DFT results

With HSE06 on r²SCAN+rVV10 geometries, we obtain for Sc on the Zr sublattice at the 180° domain boundary on (010) in polar orthorhombic ZrO₂ (Pca2_1, No. 29) (tetragonal mode preserved across the wall, polar layers in registry, charge state -1, defect at (0, 0, 0) in the nonpolar parent cell, one defect per 54 Å² of wall, wall motion with O remaining inside its cation tetrahedron) (remark: not checked against measurements; the wall slides freely from some places; uncorrected for its images' field, which can attract the wall) a highest overall energy barrier for domain-wall motion past the defect in the easier direction of 0.196 eV and an overall DW propagation barrier across the defect site (harder direction) of 0.200 eV.
With LDA on r²SCAN+rVV10 geometries, we obtain for Y_Hf–V_O at the head-to-tail 90° (011) DW in o-HfO₂ (Pca21) (a twin that exchanges b and c, by the operation (a,c,b), charge +1, defect at (0.5, 0, 0.5) and (0.25, -0.25, 0.75) of the non-polar parent's cell, 3-fold O site, one defect per 74 Å² of wall, wall moving with oxygen staying in its cation tetrahedron) (remark: not checked against measurements; the periodic cell distorts the wall's potential step; the wall slides freely from some places; only estimated from the clean wall's barrier; uncorrected for its images' field, which can attract the wall) a highest overall energy barrier for domain-wall motion past the defect in the easier direction of 1.034 eV and an overall DW propagation barrier across the defect site (harder direction) of 1.158 eV.
With LDA on r²SCAN+rVV10 geometries, we obtain for Y in place of Hf paired with a vacancy of O at the 180° domain wall on (100) in polar orthorhombic (Pca21) Hf0.5Zr0.5O2 (with the tetragonal pattern kept and the polar layers in register, cations ordered in planes that alternate along c, charge +1, defect at (0, 0, 0) and (0.25, -0.25, 0.25) of the non-polar parent's cell, 3-fold O site, one defect per 51 Å² of wall, wall moving with oxygen staying in its cation tetrahedron) (remark: not checked against measurements; the defect changes its form as the wall passes; a layer can be half reversed, so the wall's places are only nominal; the wall slides freely from some places; the fixed cell favours places midway through a step; depends on the cell's width; uncorrected for its images' field, which can attract the wall) a highest overall energy barrier for domain-wall motion past the defect in the easier direction of 0.876 eV and an overall DW propagation barrier across the defect site (harder direction) of 1.047 eV.
With HSE06 on r²SCAN+rVV10 geometries, we obtain for a vacant O site at the 180° domain wall lying in the (100) plane of the polar o-phase (Pca2₁) of HfO₂ (3-coordinate O site, defect at (0.25, 0.75, 0.25) of the nonpolar prototype cell, charge state +2, one per 51 Å² of a wall that preserves the tetragonal pattern and polar-layer registry and moves with each O staying in its cation tetrahedron) (remark: not checked against measurements; the defect changes its form as the wall passes; a layer can be half reversed, so the wall's places are only nominal; the wall slides freely from some places; the fixed cell favours places midway through a step; depends on the cell's width; a well on the path isn't counted; uncorrected for its images' field, which can attract the wall) a highest overall energy barrier for domain-wall motion past the defect in the easier direction of 0.860 eV and an overall DW propagation barrier across the defect site (harder direction) of 0.869 eV.
Calculations on a vacant O site at the 180° domain wall lying in the (010) plane of the polar o-phase (Pca2₁) of Hf₀.₅Zr₀.₅O₂ (X2^- mode keeps its sign across the DW, polar layers unshifted, [001] layered cation ordering, q = +2, O_3c site at (0.25, 0.75, 0.25) in the nonpolar reference cell, 1 defect/53 Å² of DW, DW motion by O shifts inside the cation tetrahedra) with r²SCAN on r²SCAN+rVV10 geometries (remark: not checked against measurements; the wall slides freely from some places; uncorrected for its images' field, which can attract the wall) yield a highest overall energy barrier for domain-wall motion past the defect in the easier direction of 0.660 eV and an overall DW propagation barrier across the defect site (harder direction) of 0.673 eV.
Calculations on Gd on the Hf sublattice at the 180° domain boundary on (010) in polar orthorhombic Hf₀.₅Zr₀.₅O₂ (Pca2_1, No. 29) (wall preserving the tetragonal pattern and polar-layer registry, alternating cation layers stacked along c, defect of charge -1 at (0, 0, 0) in the nonpolar parent cell, one per 53 Å² of wall, oxygen shifting only within its metal tetrahedron as the wall advances) with r²SCAN+rVV10 (remark: not checked against measurements; uncorrected for its images' field, which can attract the wall) yield a highest overall energy barrier for domain-wall motion past the defect in the easier direction of 0.337 eV and an overall DW propagation barrier across the defect site (harder direction) of 0.483 eV.
Calculations on Al-site Mg paired with Al-site Hf at the (101̄0) 180° domain boundary in AlN (wurtzite) (IDB* zigzag inversion boundary, net charge 0 on the defect, crystal coordinates (0.333, 0.667, 0) and (-0.667, -0.333, 0) in the non-polar parent cell, defect density on the wall 1 per 93 Å², wall moving as a whole flat front) with HSE06 on r²SCAN+rVV10 geometries (remark: not checked against measurements) yield a highest overall energy barrier for domain-wall motion past the defect in the easier direction of 3.217 eV, an overall DW propagation barrier across the defect site (harder direction) of 3.286 eV and an Eb of the pristine domain wall (same wall area) of 3.071 eV.
Calculations on V_Al–O_N at the 180° (101̄0) DW in w-AlN (IDB* zigzag inversion boundary, net charge -2 on the defect, crystal coordinates (0.333, 0.667, 0) and (-0.333, 0.333, 0) in the non-polar parent cell, defect density on the wall 1 per 93 Å², wall moving as a whole flat front) with r²SCAN on r²SCAN+rVV10 geometries (remark: not checked against measurements; uncorrected for its images' field, which can attract the wall) yield a highest overall energy barrier for domain-wall motion past the defect in the easier direction of 3.745 eV and an overall DW propagation barrier across the defect site (harder direction) of 3.965 eV.
Calculations on (Al_Zr, V_O) defect pair at the 180° domain wall parallel to (010) in the polar orthorhombic Pca2₁ phase of ZrO₂ (X2^- mode changes sign across the DW, polar layers unshifted (locally Pbca), q = +1, pair at (0, 0, 0) and (0.25, -0.25, -0.25) in the nonpolar reference cell, O_3c site, 1 pair/54 Å² of DW, DW motion by O shifts across the cation plane) with r²SCAN on r²SCAN+rVV10 geometries (remark: not checked against measurements; the defect partly reverses its neighbours; a lower path may be missing; a well on the path isn't counted; uncorrected for its images' field, which can attract the wall) yield a highest overall energy barrier for domain-wall motion past the defect in the easier direction of 1.167 eV and an overall DW propagation barrier across the defect site (harder direction) of 1.598 eV.
With r²SCAN on r²SCAN+rVV10 geometries, we obtain for Sc_Al–Sc_Al pair at the 180° (101̄0) domain wall in wurtzite AlN (IDB* zigzag inversion boundary, net charge 0 on the defect, crystal coordinates (0.333, 0.667, 0) and (-0.667, -0.333, 0) in the non-polar parent cell, defect density on the wall 1 per 185 Å², wall moving as a whole flat front) (remark: not checked against measurements) a highest overall energy barrier for domain-wall motion past the defect in the easier direction of 6.085 eV, an overall DW propagation barrier across the defect site (harder direction) of 6.085 eV and an Eb of the pristine domain wall (same wall area) of 6.017 eV.
Calculations on the Ti-site In dopant at a head-to-tail 90° domain wall on the (101) plane of tetragonal PbTiO₃ (one defect per 89 Å² of domain wall, in charge state -1, at reduced coordinates (0.5, 0.5, 0.5) of the nonpolar parent cell) with PBEsol on r²SCAN+rVV10 geometries (remark: not checked against measurements; the periodic cell distorts the wall's potential step; uncorrected for its images' field, which can attract the wall; a lower bound) yield a highest overall energy barrier for domain-wall motion past the defect in the easier direction of 0.150 eV and an overall DW propagation barrier across the defect site (harder direction) of 0.150 eV.
With r²SCAN on r²SCAN+rVV10 geometries, we obtain for Al on the Hf sublattice at the 180° domain boundary on (100) in polar orthorhombic HfO₂ (Pca2_1, No. 29) (with the tetragonal pattern reversed and the polar layers in register, charge -1, defect at (0, 0, 0) of the non-polar parent's cell, one defect per 51 Å² of wall, wall moving with oxygen crossing the cation plane) (remark: not checked against measurements; the wall slides freely from some places; uncorrected for its images' field, which can attract the wall) a highest overall energy barrier for domain-wall motion past the defect in the easier direction of 0.366 eV and an overall DW propagation barrier across the defect site (harder direction) of 0.523 eV.
Calculations on La on the Hf sublattice at the 180° domain boundary on (110) in polar orthorhombic Hf₀.₅Zr₀.₅O₂ (Pca2_1, No. 29) (with the tetragonal pattern reversed and the polar layers in register, cations ordered in planes that alternate along c, charge -1, defect at (0, 0, 0) of the non-polar parent's cell, one defect per 74 Å² of wall, wall moving with oxygen crossing the cation plane) with LDA on r²SCAN+rVV10 geometries (remark: not checked against measurements; the wall slides freely from some places; depends on the cell's width; uncorrected for its images' field, which can attract the wall) yield a highest overall energy barrier for domain-wall motion past the defect in the easier direction of 0.422 eV and an overall DW propagation barrier across the defect site (harder direction) of 0.460 eV.
Calculations on La in place of Hf at the 180° domain wall on (010) in polar orthorhombic (Pca21) HfO2 (with the tetragonal pattern kept and the polar layers in register, charge -1, defect at (0, 0, 0) of the non-polar parent's cell, one defect per 53 Å² of wall, wall moving with oxygen staying in its cation tetrahedron) with LDA on r²SCAN+rVV10 geometries (remark: not checked against measurements; uncorrected for its images' field, which can attract the wall) yield a highest overall energy barrier for domain-wall motion past the defect in the easier direction of 0.481 eV and an overall DW propagation barrier across the defect site (harder direction) of 0.719 eV.
Calculations on (Sc_Al, O_N) defect pair at the 180° domain wall parallel to (112̄0) in hexagonal wurtzite AlN (armchair polarity inversion boundary, defect pair with q = +1 at (0.333, 0.667, 0) and (-0.333, 0.333, 0) in nonpolar parent coordinates, areal pair density 1/(107 Å²), migrating boundary held planar) with PBEsol on r²SCAN+rVV10 geometries (remark: not checked against measurements; uncorrected for its images' field, which can attract the wall) yield a highest overall energy barrier for domain-wall motion past the defect in the easier direction of 2.039 eV and an overall DW propagation barrier across the defect site (harder direction) of 2.077 eV.
Calculations on a vacant O site at the 180° domain wall lying in the (100) plane of the polar o-phase (Pca2₁) of ZrO₂ (with the tetragonal pattern reversed and the polar layers in register, charge +2, defect at (0.25, 0.25, 0.25) of the non-polar parent's cell, 4-fold O site, one defect per 51 Å² of wall, wall moving with oxygen crossing the cation plane) with LDA on r²SCAN+rVV10 geometries (remark: not checked against measurements; the wall slides freely from some places; uncorrected for its images' field, which can attract the wall) yield a highest overall energy barrier for domain-wall motion past the defect in the easier direction of 0.374 eV and an overall DW propagation barrier across the defect site (harder direction) of 0.380 eV.
Calculations on La on the Zr sublattice at the 180° domain boundary on (100) in polar orthorhombic ZrO₂ (Pca2_1, No. 29) (tetragonal mode preserved across the wall, polar layers in registry, charge state -1, defect at (0, 0, 0) in the nonpolar parent cell, one defect per 51 Å² of wall, wall motion with O remaining inside its cation tetrahedron) with r²SCAN on r²SCAN+rVV10 geometries (remark: not checked against measurements; the wall slides freely from some places; the fixed cell favours places midway through a step; depends on the cell's width; uncorrected for its images' field, which can attract the wall) yield a highest overall energy barrier for domain-wall motion past the defect in the easier direction of 0.340 eV and an overall DW propagation barrier across the defect site (harder direction) of 0.347 eV.
With PBEsol on r²SCAN+rVV10 geometries, we obtain for Ga-site Mg paired with Ga-site Hf at the (101̄0) 180° domain boundary in GaN (wurtzite) (IDB* zigzag inversion boundary, net charge 0 on the defect, crystal coordinates (0.333, 0.667, 0) and (-0.333, 0.333, -0.5) in the non-polar parent cell, defect density on the wall 1 per 99 Å², wall moving as a whole flat front) (remark: not checked against measurements) a highest overall energy barrier for domain-wall motion past the defect in the easier direction of 3.409 eV, an overall DW propagation barrier across the defect site (harder direction) of 3.448 eV and an Eb of the pristine domain wall (same wall area) of 3.305 eV.
Calculations on F in place of O at the head-to-tail 90° domain wall on (101) in tetragonal PbTiO3 (charge +1, defect at (0.5, 0.5, 0) of the non-polar parent's cell, one defect per 89 Å² of wall) with r²SCAN on r²SCAN+rVV10 geometries (remark: not checked against measurements; the periodic cell distorts the wall's potential step; uncorrected for its images' field, which can attract the wall; a lower bound) yield a highest overall energy barrier for domain-wall motion past the defect in the easier direction of 0.275 eV and an overall DW propagation barrier across the defect site (harder direction) of 0.285 eV.
Calculations on F on the O sublattice at the 180° domain boundary on (100) in polar orthorhombic HfO₂ (Pca2_1, No. 29) (with the tetragonal pattern reversed and the polar layers in register, charge +1, defect at (0.25, 0.75, 0.25) of the non-polar parent's cell, 3-fold O site, one defect per 51 Å² of wall, wall moving with oxygen crossing the cation plane) with LDA on r²SCAN+rVV10 geometries (remark: not checked against measurements; the wall slides freely from some places; uncorrected for its images' field, which can attract the wall) yield a highest overall energy barrier for domain-wall motion past the defect in the easier direction of 0.407 eV and an overall DW propagation barrier across the defect site (harder direction) of 0.413 eV.